First-principles data

r2SCAN+rVV10 gives the band of the symmetric N-H stretch of weakly hydrogen-bonded NH2 bonded to Si (4 modes per cell) at the reacting site before the step N-MoF5* + NH3 → N-MoF4(NH2)* + HF (earlier: MoF6 binds at N-H and loses F as HF; one surface proton had also moved) on β-Si3N4(0001) (NH2: 6.0 nm⁻², NH: 6.0 nm⁻²) (1.5 nm² cell) (remark: such values missed their lab check in r2SCAN+rVV10) an intensity-weighted mean harmonic frequency of 3519 1/cm and a harmonic frequency of the deuterated isotopologue (D replacing H) of 2545 1/cm. ωB97X-D3(BJ) predicts that gaseous NO3⁺ (triplet, in loosely held pieces, cation of: the neutral radical of the nitrato ligand) has a harmonic wavenumber of normal mode 1 of 6 in order of increasing frequency of 112 1/cm, a harmonic wavenumber of normal mode 2 of 6 in order of increasing frequency of 134 1/cm, a harmonic wavenumber of normal mode 3 of 6 in order of increasing frequency of 626 1/cm, a harmonic wavenumber of normal mode 4 of 6 in order of increasing frequency of 667 1/cm, a harmonic wavenumber of normal mode 5 of 6 in order of increasing frequency of 1500 1/cm and a harmonic wavenumber of normal mode 6 of 6 in order of increasing frequency of 2502 1/cm. ωB97X-D3(BJ) gives gaseous GeCl(OH) (name: chloro(hydroxo)germanium) a harmonic wavenumber of normal mode 1 of 6 in order of increasing frequency of 219 1/cm, a harmonic wavenumber of normal mode 2 of 6 in order of increasing frequency of 387 1/cm, a harmonic wavenumber of normal mode 3 of 6 in order of increasing frequency of 511 1/cm, a harmonic wavenumber of normal mode 4 of 6 in order of increasing frequency of 720 1/cm, a harmonic wavenumber of normal mode 5 of 6 in order of increasing frequency of 838 1/cm and a harmonic wavenumber of normal mode 6 of 6 in order of increasing frequency of 3859 1/cm. ωB97X-D3(BJ) predicts that gaseous AlF3⁺ (doublet, cation of: aluminium trifluoride) has a harmonic wavenumber of normal mode 1 of 6 in order of increasing frequency of 156 1/cm, a harmonic wavenumber of normal mode 2 of 6 in order of increasing frequency of 194 1/cm, a harmonic wavenumber of normal mode 3 of 6 in order of increasing frequency of 334 1/cm, a harmonic wavenumber of normal mode 4 of 6 in order of increasing frequency of 518 1/cm, a harmonic wavenumber of normal mode 5 of 6 in order of increasing frequency of 667 1/cm and a harmonic wavenumber of normal mode 6 of 6 in order of increasing frequency of 1080 1/cm. r²SCAN predicts that a complex of substitutional C on the O site and substitutional C on the O site (CO–CO) in bixbyite diindium trioxide in Ia-3 (charge +4, C1 symmetry, local vibrational mode: the highest of 6 found about its light atoms, shared by the defect's C and C) (remark: its lab check passed, but had no case like this; further local modes may be missing) has a ν_harm of 1407 1/cm and a harmonic vibrational frequency with carbon-13 substituted for both of the defect's carbon-12 atoms of 1353 1/cm. HSE06 at r2SCAN's lattice predicts that an O substitutional (OSi) in elemental silicon (charge +1, C2v symmetry, local vibrational mode: the 2nd highest of 2) has an ω_harm (64-site cell, 1 k-point) of 559 1/cm. rev-vdW-DF2 gives the band of the O-H stretch of OH bonded to two Al (the lower in wavenumber of 2 such; 4 modes per cell) at the reacting site before the step O-H* + MoOCl4 → O-MoOCl3* + HCl on hydroxylated α-Al2O3(0001) surface with 15.3 bridging OH groups per nm² (1.4 nm² cell) (remark: such values missed their lab check in r2SCAN+rVV10) an intensity-weighted mean harmonic frequency of 3672 1/cm. r2SCAN+rVV10 predicts that the band of the bend of OH bonded to Hf and Si (mixed with the torsion of OH bonded to Si; the lower in wavenumber of 2 such; one mode per cell) at the reacting site before the step O-H* + (O)2HfCl2* → (O)3HfCl* + HCl (earlier: HfCl4 binds at O-H and loses Cl as HCl, then the grafted group loses Cl as HCl to another O-H) on a-SiO2 (4.1 OH/nm²) (1.5 nm² cell) (remark: such values missed their lab check in r2SCAN+rVV10; one small patch, and a learned potential made the glass; less sure, as it couples to atoms that were held) has a ν̃_harm of 513 1/cm and a harmonic frequency of the deuterated isotopologue (D replacing H) of 384 1/cm. HSE06 at r2SCAN's lattice predicts that a complex of H at an interstitial site and F at an interstitial site (H_i–F_i) in gallium mononitride (charge 0, Cs symmetry, local vibrational mode: the 3rd highest of 8, a bend or wag of H across its bond to N) (remark: may lie within the host's longitudinal optical band) has a ν_harm of 797 1/cm. r2SCAN+rVV10 predicts that the band of the scissor of CH2 bonded to C and S (one mode per cell) at the reacting site after the step EtSH → SEt* + H* (EtSH dissociates at a bond to H) on bare Co(0001) surface (0.8 nm² cell) (remark: such values missed their lab check in r2SCAN+rVV10; the product may have lower forms) has a ν̃_harm of 1447 1/cm. ωB97X-D3(BJ) predicts that gaseous AlHBr (name: bromohydridoaluminium) has a harmonic wavenumber of normal mode 1 of 3 in order of increasing frequency of 412 1/cm, a harmonic wavenumber of normal mode 2 of 3 in order of increasing frequency of 559 1/cm and a harmonic wavenumber of normal mode 3 of 3 in order of increasing frequency of 1849 1/cm. PBEsol gives the band of the bend of CH bonded to two C (mixed with the C-C stretch of CH bonded to two C; bend of CH bonded to two C and Cu; the 4th highest in wavenumber of 8 such; one mode per cell) at the reacting site after the step aniline → NHPh* + H* (aniline dissociates at a bond to H) on bare Cu(111) surface (0.9 nm² cell) (remark: such values missed their lab check in r2SCAN+rVV10; the product may have lower forms) a ν̃_harm of 1042 1/cm. ωB97X-D3(BJ) gives gaseous SeO2⁻ (doublet, anion of: selenium dioxide) a harmonic wavenumber of normal mode 1 of 3 in order of increasing frequency of 350 1/cm, a harmonic wavenumber of normal mode 2 of 3 in order of increasing frequency of 888 1/cm and a harmonic wavenumber of normal mode 3 of 3 in order of increasing frequency of 896 1/cm. HSE06 at r2SCAN's lattice predicts that Si on Ga's site next to interstitial O in InGaZnO4 in P2/m (Ga and Zn ordered in rows, charge -1, C1 symmetry, local vibrational mode: the 3rd highest of 4) (remark: its lab check passed, but had no case like this) has a ν_harm of 794 1/cm. HSE06 at r2SCAN's lattice gives a complex of H at an interstitial site and substitutional N on the O site (H_i–N_O) in monoclinic hafnium(IV) oxide in P21/c (charge +2, at a 3-fold site of O, C1 symmetry, local vibrational mode: the highest of 3, mainly a stretch of N-H) a ν_harm of 3451 1/cm. r2SCAN+rVV10 predicts that the band of the in-plane vibration of H bonded to three Ru (the lower in wavenumber of 2 such; one mode per cell) at the reacting site after the step N2H4 → NHNH2* + H* (N2H4 dissociates at a bond to H) on bare Ru(0001) surface (1.0 nm² cell) (remark: such values missed their lab check in r2SCAN+rVV10; the product may have lower forms) has a ν̃_harm of 783 1/cm and a harmonic frequency of the deuterated isotopologue (D replacing H) of 554 1/cm. RPBE gives a complex of H at an interstitial site and substitutional C on the S site (H_i–C_S) in 2H-moly disulfide in P63/mmc (2H polytype, at the measured lattice, charge -1, C3v symmetry, local vibrational mode: the 3rd highest of 5) a ν_harm of 612 1/cm. RPBE at r2SCAN's lattice gives a complex of substitutional Ta on the Hf site and substitutional N on the O site (TaHf–NO) in ordered Hf0.5Zr0.5O2 in Pc (polar orthorhombic phase, Hf and Zr in alternate (001) planes, charge 0, at a 4-fold site of O, C1 symmetry, local vibrational mode: the only one) (remark: its lab check passed, but had no case like this; may lie within the host's longitudinal optical band) a ν_harm of 783 1/cm. r²SCAN gives a complex of H at an interstitial site and substitutional S on the O site (H_i–S_O) in monoclinic gallium sesquioxide (charge +1, at a 3-fold site of O, C1 symmetry, local vibrational mode: the 2nd highest of 2, a bend or wag of H across its bond to O) (remark: the structure may be metastable in r2SCAN) a ν_harm of 1001 1/cm and a harmonic LVM frequency with one ¹⁶O located 0.98 Å from the defect H replaced by ¹⁸O of 998 1/cm. ωB97X-D3(BJ) predicts that gaseous AsF2Br⁺ (doublet, cation of: bromodifluoroarsine) has a harmonic wavenumber of normal mode 1 of 6 in order of increasing frequency of 157 1/cm, a harmonic wavenumber of normal mode 2 of 6 in order of increasing frequency of 198 1/cm, a harmonic wavenumber of normal mode 3 of 6 in order of increasing frequency of 259 1/cm, a harmonic wavenumber of normal mode 4 of 6 in order of increasing frequency of 321 1/cm, a harmonic wavenumber of normal mode 5 of 6 in order of increasing frequency of 803 1/cm and a harmonic wavenumber of normal mode 6 of 6 in order of increasing frequency of 811 1/cm. ωB97X-D3(BJ) predicts that gaseous AuF3 (name: gold trifluoride) has a harmonic wavenumber of normal mode 1 of 6 in order of increasing frequency of 149 1/cm, a harmonic wavenumber of normal mode 2 of 6 in order of increasing frequency of 217 1/cm, a harmonic wavenumber of normal mode 3 of 6 in order of increasing frequency of 217 1/cm, a harmonic wavenumber of normal mode 4 of 6 in order of increasing frequency of 631 1/cm, a harmonic wavenumber of normal mode 5 of 6 in order of increasing frequency of 650 1/cm and a harmonic wavenumber of normal mode 6 of 6 in order of increasing frequency of 667 1/cm. rev-vdW-DF2 gives the band of the skeletal bend at N bonded to two C and Hf (mixed with the skeletal bend at Hf bonded to Ge and three N; N-C stretch of CH3 bonded to N; the highest in wavenumber of 3 such; one mode per cell) at the reacting site after the step Ge-H* + Hf(NEtMe)4 → Ge-Hf(NEtMe)3* + HNEtMe on H-passivated Ge(100)-2×1 surface made up of H–Ge–Ge–H dimers (1.3 nm² cell) (remark: the product may have lower forms) a ν̃_harm of 1113 1/cm. ωB97X-D3(BJ) gives gaseous YBr2⁻ (singlet, anion of: yttrium dibromide) a harmonic wavenumber of normal mode 1 of 4 in order of increasing frequency of 16 1/cm, a harmonic wavenumber of normal mode 2 of 4 in order of increasing frequency of 17 1/cm, a harmonic wavenumber of normal mode 3 of 4 in order of increasing frequency of 179 1/cm and a harmonic wavenumber of normal mode 4 of 4 in order of increasing frequency of 269 1/cm. RPBE at r2SCAN's lattice gives substitutional Al on the Zn site (AlZn) in zinc monoselenide (charge +1, Td symmetry, local vibrational mode: the only one, 3-fold degenerate) an ω_harm (64-site cell, 1 k-point) of 354 1/cm. ωB97X-D3(BJ) gives gaseous BH2 (name: boron dihydride) a harmonic wavenumber of normal mode 1 of 3 in order of increasing frequency of 998 1/cm, a harmonic wavenumber of normal mode 2 of 3 in order of increasing frequency of 2593 1/cm and a harmonic wavenumber of normal mode 3 of 3 in order of increasing frequency of 2760 1/cm. PBEsol gives the band of the scissor of NH2 bonded to Al (4 modes per cell) at the reacting site after the step N-H* + HfCl4 → N-HfCl3* + HCl on NH2/H-terminated AlN(10-10) (one NH2 on each surface Al, one H on each surface N) (0.9 nm² cell) (remark: the product may have lower forms) an intensity-weighted mean harmonic frequency of 1514 1/cm.